Computed values

formula, space group, system, functional, remark, isotropic ¹¹⁵In hyperfine coupling a [MHz], axial ¹¹⁵In hyperfine coupling b (A∥ = a + 2b) [MHz]
cubic In2O3, -, "O-site S, charge +1, spin 1/2, about C1 symmetry, nucleus: In with 5 O at 2.08 to 2.34 Å and 1 S at 2.36 Å, 2.36 Å from the atom with the most spin", PBEsol on HSE06 geometries, this charge is never the stable one; the isotropic part lacks core polarization, -28.0, 3.49
zinc-blende InP, F-43m, "vacancy of In, charge 0, spin 1/2, about Cs symmetry, nucleus: In with 3 P at 2.59 to 2.60 Å, with the most spin", r2SCAN on HSE06 geometries, "a lower, rearranged state exists; the state is in doubt; the isotropic part lacks core polarization; in a test radical the isotropic part was over 25% off the all-electron value", 3759, 91.5
InGaZnO4, P2/m, "N on O's site next to a vacancy of Zn, Ga and Zn ordered in rows, charge -2, spin 1/2, on the O site with 2 Ga and 2 Zn at a mean 2.03 Å, about Cs symmetry, nucleus: In with 6 O at 2.14 to 2.23 Å, 3.1 Å from the atom with the most spin", r2SCAN on HSE06 geometries, the isotropic part lacks core polarization, -42.4, 0.29